| Crystal | Space group | Case | Functional | Remark | Core-level Be 1s binding-energy shift (relative to the perfect crystal) [eV] |
|---|---|---|---|---|---|
| wurtzite BeO | P6_3mc, hexagonal | O-site vacancy, charge -2, atom: Be with 3 O at 1.72 to 2.24 Å and 3 Be at 2.03 to 2.23 Å, 1.2 Å from the defect | HSE06 ΔSCF on r2SCAN geometries | such values missed their lab check, which had only other elements | -2.85 |